Computed values

1. anatase TiO2 (I41/amd) with Sb on 6.25% of the Ti sites (1.8×10²¹ cm⁻³), periodic array of neutral dopants, at the undoped r2SCAN lattice, site symmetry -42m: DFT (r2SCAN) (remark: not checked against measurements) average first-shell distance around antimony 1.960 Å, shortest bond length around Sb 1.950 Å, largest distance from Sb to a nearest neighbor 1.980 Å, shift of Sb away from its nominal lattice site 0.00 Å, ⟨dNN⟩ of the replaced atom in the pure host 1.951 Å